With HSE06, we obtain for the Zn interstitial (Zn_i) in ordered AlSb0.5As0.5 (space group P-4m2) (ordered alloy) (remark: a further charge may be stable; a lower state may be missing; this method missed its lab check) a maximum stable charge state of 2 e and a q_min (lowest stable charge state) of 0.00 e.
With r2SCAN+rVV10 with HSE06 band edges, we obtain for a Mo substitutional on Cd (Mo_Cd) in ordered Mg0.75Cd0.25Te (space group P-43m) (ordered alloy) (remark: a further charge may be stable) a maximum stable charge state of 2 e and a q_min (lowest stable charge state) of -1 e.
With DD-RSH-CAM, we obtain for interstitial B in ceria (CeO2) (space group Fm-3m) (remark: a lower state may be missing; a further charge may be stable; this method missed its lab check) a maximum stable charge state of 3 e and a q_min (lowest stable charge state) of 0.00 e.
Calculations on interstitial Cl in MgZnSe2 (space group P-4m2) (an ordered alloy) with HSE06 (remark: a lower state may be missing; a further charge may be stable; the guest may have taken a host atom's site; this method missed its lab check) yield a maximum stable charge state of 1 e.
With DD-RSH-CAM, we obtain for a P substitutional on O (P_O) in monoclinic zirconium(IV) oxide (space group P21/c) (Wyckoff position 4e, coordinated by 3 Zr and 1 O at an average distance of 2.21 Å) (remark: this method missed its lab check) a maximum stable charge state of 7 e.
Calculations on a vanadium substitutional on B in Al7BN8 (space group Cm) (ordered alloy) with r2SCAN with HSE06 band edges (remark: this method missed its lab check) yield a maximum stable charge state of 2 e and a q_min (lowest stable charge state) of -1 e.
With HSE06, we obtain for a Sb substitutional on Pb (Sb_Pb) in galena (lead monosulfide) (space group Fm-3m) (remark: a further charge may be stable; this method missed its lab check) a maximum stable charge state of 1 e and a q_min (lowest stable charge state) of 0.00 e.
With DD-RSH-CAM, we obtain for a Bi substitutional on Ga (Bi_Ga) in ordered Ga0.25Al0.75P (space group P-43m) (ordered alloy) a maximum stable charge state of 2 e and a q_min (lowest stable charge state) of 0.00 e.
Calculations on a Rh substitutional on Mg (Rh_Mg) in ordered Mg0.25Zn0.75Se (space group P-43m) (ordered alloy) with DD-RSH-CAM (remark: a charge may not be stable) yield a maximum stable charge state of 2 e.
Calculations on a Zn substitutional on Al (Zn_Al) in magnesium aluminium oxide spinel (space group Fd-3m) with DD-RSH-CAM (remark: a lower state may be missing; a further charge may be stable; this method missed its lab check) yield a maximum stable charge state of 1 e and a q_min (lowest stable charge state) of -1 e.
With r2SCAN with HSE06 band edges, we obtain for a Zr substitutional on Al (Zr_Al) in ordered In0.5Al0.5P (space group P-4m2) (remark: this method missed its lab check) a maximum stable charge state of 1 e and a q_min (lowest stable charge state) of -1 e.
With r2SCAN+rVV10 with HSE06 band edges, we obtain for Rh on Al's site in Al4Sb3As (space group P-43m) (an ordered alloy) (remark: a lower state may be missing; a further charge may be stable) a maximum stable charge state of 1 e.